formula, symmetry, case, functional, remark, E_surf [J/m2]
Ca2AlCrO5(011) slab, Ima2, -, r2SCAN meta-GGA, may be polar, 1.6
Zr5ZnPb3(10-10) slab, P63/mcm, -, r2SCAN meta-GGA, -, 1.3
chalcopyrite cadmium tin arsenide(102) slab, I-42d, -, r²SCAN+rVV10, -, 0.7
Sc4ZnS2(011) slab, Cmcm, -, r2SCAN meta-GGA, -, 1.2
Cd3Te2Se, P3m1, (11-20) surface, r²SCAN+rVV10, -, 0.4
AuInI4(100) slab, P21/m, -, r²SCAN+rVV10, perhaps lowered by a distortion, 0.2
TiSn2O6(110) slab, P42/mnm, -, r2SCAN meta-GGA, -, 1.1
LaAg3Ni4O12(301) slab, Im-3, -, r2SCAN meta-GGA, -, 1.6
CaCuSb(0001) slab, P63/mmc, -, r²SCAN+rVV10, -, 1.1
Sc2Ni3Ga5, Cmc21, "(001) surface, no spin", r2SCAN meta-GGA, -, 1.5
Li3V2Sb4(10-10) slab, P63/mmc, -, DFT (PBEsol), -, 0.9
ZnIn2SnP4(213) slab, I-4, -, r2SCAN meta-GGA, -, 0.9